With vdW-DF-C09, we obtain for a substitutional Cs impurity at the Ba site (Cs_Ba) in cubic double perovskite Ba2NaO6Os (1 in 8) a highest spin moment of any atom of 0.000 μ_B. With r²SCAN+rVV10, we obtain for orthorhombic CN2NbZr2 (space group Imm2) a density of states within about 0.4 eV of the Fermi energy of 0.317 states/eV per atom. With GGA-PBEsol, we obtain for the (001) face of orthorhombic Co2PtSi6 (space group Immm) (17.1 Å film) a computed energy band gap of 0.0 eV. Calculations on a neutral N vacancy (site 1 of 4) in In3AlN4 (space group Pm) (32-atom cell, from the pure elements) with r²SCAN+rVV10 (remark: doubtful: it includes the strain energy of another functional's geometry) yield a formation energy of 3.1 eV. With DFT-LDA, we obtain for O substituting for N (site 2 of 3) in Sc3InN4 (space group Fmmm) (1 in 16) (remark: doubtful: it includes the strain energy of another functional's geometry) a substitutional energy of -3.0 eV. With DFT-LDA, we obtain for the (110) face of face-centered cubic Au (17.2 Å film) a computed energy band gap of 0.0 eV. Experimentally, bulk Au (Fm-3m) has a band gap of 0 eV (a metal, no gap). With GGA-PBEsol, we obtain for the neutral Cd vacancy (V_Cd) in tetragonal CdMg2O3 (space group I4/mmm) (30-atom cell) a mean radial displacement of the defect's first coordination shell (positive outward) of 0.073 Å and a largest displacement magnitude among host-lattice atoms of 0.085 Å. With GGA-PBE, we obtain for a substitutional B impurity at the Si site (B_Si) (site 2 of 2) in monoclinic GeO8Si3 (space group C2/m) (1 in 9) a length of lattice vector a of 8.645 Å, a unit-cell parameter b of 5.473 Å, a unit-cell edge length c of 4.375 Å, a ⟨d⟩ from the doped site to its 6 NNs of 1.958 Å and a relative change in volume per atom of 1.152 %.